crystal; symmetry; method; remark; electron band mass [m_e]
ScGaSe2O6F2; #6; DFT-r2SCAN; -; 0.75
CaP4; P21/c; OFR2; -; 0.74
FrKCl2; #166; r2SCAN+D3(BJ); -; 0.40
Sr3Ca3PbS8; #166; rev-vdW-DF2; doubtful: the gap is so narrow that the bands may be inverted; 0.18
MgCdPbSiPAs3; #1; DFT-PBEsol; doubtful: the gap is so narrow that the bands may be inverted; 0.04
Ra2Mg4Se3S3; C2; DFT-PBEsol; -; 0.40
BaMgAg2V2O8; #147; AM05; -; 0.77
In2ZrF6; #164; optB88-vdW; -; 0.65